First-principles data

Crystal  Symmetry  System  Theory  Remark  Result  measured
HfZrTiN3  P3m1  O substituting for N (next to 3 Hf and 3 Ti), 1/12 substitution  DFT-PBEsol  -  near-Fermi-level density of states (DOS, window half-width ≈ 0.4 eV) 0.359 states/eV per atom  -
CoNiSi4  R-3m  -  DFT (r2SCAN)  -  near-Fermi-level density of states (DOS, window half-width ≈ 0.4 eV) 0.176 states/eV per atom  -
B20 RhGe  -  -  DFT-PBE  doubtful  near-Fermi-level density of states (DOS, window half-width ≈ 0.4 eV) 0.318 states/eV per atom  -
In2Ga2As3Sb  R3m  neutral As vacancy (next to 3 Ga and 1 In), 32-atom cell  DFT-PBE  doubtful  near-Fermi-level density of states (DOS, window half-width ≈ 0.4 eV) 0.133 states/eV per atom  -
PdPb2  I4/mcm  -  DFT-PBE  -  near-Fermi-level density of states (DOS, window half-width ≈ 0.4 eV) 0.477 states/eV per atom  -
Au2Ag3Pd3In2  Pm  -  DFT-PBEsol  -  near-Fermi-level density of states (DOS, window half-width ≈ 0.4 eV) 0.328 states/eV per atom  -
Ni2CuAu5  P2/m  -  DFT-PBEsol  doubtful: the average over energy may be far from the value at the Fermi level itself, and can even change the other way  near-Fermi-level density of states (DOS, window half-width ≈ 0.4 eV) 0.672 states/eV per atom  -
Ga2CO  R3m  N substituting for O, 1/7 substitution  DFT-PBEsol  -  near-Fermi-level density of states (DOS, window half-width ≈ 0.4 eV) 0.118 states/eV per atom  -
TaMoCN  P3m1  Sb substituting for Ta (site 3 of 3), x_Sb = 11.1%  DFT-PBEsol  -  near-Fermi-level density of states (DOS, window half-width ≈ 0.4 eV) 0.339 states/eV per atom  -
B2 CoFe  -  -  DFT-PBEsol  -  near-Fermi-level density of states (DOS, window half-width ≈ 0.4 eV) 0.715 states/eV per atom; spin polarization P close to the Fermi level -55.00 %; highest spin moment of any atom 2.737 μB  ordered moment = 3 μB (B2, for Fe, ordered alloy, approximate value, polarised neutron diffraction)
TiSiCSn  P3m1  -  DFT (r2SCAN)  -  near-Fermi-level density of states (DOS, window half-width ≈ 0.4 eV) 0.616 states/eV per atom; spin polarization P close to the Fermi level 30.95 %; highest spin moment of any atom 1.220 μB  -
La3Sn7  Cmmm  In substituting for Sn (site 2 of 4), x_In = 7.14%  DFT-PBE  -  near-Fermi-level density of states (DOS, window half-width ≈ 0.4 eV) 0.552 states/eV per atom  -